rock-salt MgO, uniaxially strained by +0.75% along [111] by r2SCAN => strain energy 0.519 meV/atom, uniaxial stress (tension positive) 2.735 GPa
Ag2ZnHfTe4 (I-42m) by HSE06 => average volume per atom 32.5 Å³/atom
B5N3As2 (Imm2) by r2SCAN => electronic density of states near the Fermi level (within about 0.2 eV) 0.025 states/eV per atom, Hill shear modulus 178.5 GPa, Hill-averaged Young's modulus 419.6 GPa, Poisson's ratio (Voigt–Reuss–Hill average) 0.175, longitudinal sound velocity vl (polycrystalline) 9.835 km/s, vt (polycrystal) 6.170 km/s
beryllium mercury sulfide BeHg3S4 (I-42m, No. 121) by DD-PBE0 => calculated bandgap 1.24 eV
CsGeO6I (P312, No. 149) by PBEsol => average volume per atom 16.8 Å³/atom
HfZr4 intermetallic (Immm, No. 71), -2% equibiaxial strain in (010) by r²SCAN+SOC => calculated bandgap 0.00 eV
InGa3P2Sb2 (Amm2, No. 38), using the InGa3P2As2 cell parameters by sX-LDA => calculated Eg^dir 0.330 eV
rubidium potassium silver oxide RbK2AgO2 (I4/mmm, No. 139) by PBEsol => ΔHf -0.95 eV per atom
Nb2V3Fe intermetallic (R-3m, No. 166) by PBEsol => electronic density of states near the Fermi level (within about 0.2 eV) 0.933 states/eV per atom, Hill shear modulus 77.93 GPa, Hill-averaged Young's modulus 208.8 GPa, second-order elastic constant C11 313.2 GPa, second-order elastic constant C12 148.5 GPa, second-order elastic constant C13 178.4 GPa
tantalum ruthenium silicide TaRu5Si4 (P4/mmm, No. 123), +1.5% (110) biaxial strain, out-of-plane dimension fixed by r2SCAN => mean NN distance 2.524 angstrom, shortest Ru nearest-neighbour distance 2.462 angstrom, distance from ruthenium to the furthest atom in its first coordination sphere 2.934 angstrom
magnesium cadmium oxide MgCd2O3 (Immm, No. 71) by MACE-MPA-0 (machine-learned potential) => average volume per atom 12.3 Å³/atom
scandium hafnium zinc nitride Sc2HfZnN (P4/mmm, No. 123), using the Sc2TiZnN cell parameters by PBEsol => product of resistivity and electron mean free path along the c direction 15.77 10⁻¹⁶ Ω m²
Zr2S2SeTe (P3m1, No. 156), +0.5% equibiaxial strain in (0001) by r2SCAN => electronic density of states near the Fermi level (within about 0.2 eV) 0.227 states/eV per atom
VRh intermetallic (Pmma, No. 51) by HSE03 => lowest zone-centre optic mode frequency (negative when imaginary) -74.29 cm-1
ScAuS2 (R-3m) by PET-MAD-S 1.6 (machine-learned potential) => lowest zone-centre optic mode frequency (negative when imaginary) 77.38 cm-1
calcium fluoride CaF2 (Pnnm, No. 58) by r2SCAN => ρ_calc 2.708 g cm⁻³, mean NN distance 2.252 angstrom, a 5.169 angstrom, b 5.183 angstrom, cell length c 3.575 angstrom, d_min(Ca–any atom) 2.252 angstrom; vs experiment: CaF2 (fluorite, Fm-3m): density 3.2 g/cm³ (colorless)
potassium barium bismuth iodide KBaBiI6 (P312, No. 149) by PBEsol (remark: doubtful) => harmonic mean of the directional hole effective masses 1.739 mₑ
BaMgB2O5 (C2, No. 5), +1% equibiaxial strain in (100) by HSE06 => calculated Eg^dir 6.409 eV, strain energy 0.892 meV/atom, average of the two in-plane principal stresses (tension taken as positive) 1.065 GPa
Sn2PbSSeTe (I4mm) by PBEsol => ΔE_mix vs. I4mm Pb3SSeTe and I4mm Sn3SSeTe -11.48 meV/atom
TbSF (P4/nmm, No. 129) by r2SCAN => ΔHf -3.27 eV per atom
RuCuAl6 intermetallic (Fm-3m, No. 225) by HSE06 => average volume per atom 14.4 Å³/atom
MgSn2 intermetallic (R-3m, No. 166) by PBEsol (remark: without LO-TO splitting) => ω_max(Γ) 221 cm-1
copper cobalt chromium oxide Cu2CoCrO4 (C2/m, No. 12) by PBEsol => ΘD (elastic) 495.0 K
B19 TiPd by HSE06 => electronic density of states near the Fermi level (within about 0.2 eV) 0.785 states/eV per atom, average band velocity magnitude at EF 3.912 10⁵ m/s